DFT results

Crystal & Case & Functional & Remark & Oxygen-17 quadrupolar coupling C_Q [MHz] & Electric field gradient asymmetry parameter \\
\hline
low-density amorphous InGaZnO$_4$ (5.24 g/cm³) & O atom (of a hydroxyl; neighbours Ga at 1.87 Å (which has 4 O), Zn at 2.01 Å (5 O); H at 0.968 Å; 0.97 Å from the defect) at interstitial H (charge -1; as a hydroxyl; nearest metals Ga at 2.4 Å, Zn at 2.5 Å, Ga at 2.6 Å, Zn at 2.6 Å and Zn at 3.0 Å) & LAK on r2SCAN geometries & such values missed their lab check; a learned potential made the glass; metals trap two of the electrons, and in HSE06 such forms are almost never as stable as charge +1; includes a lasting rearrangement of the glass & -7.00 & 0.62 \\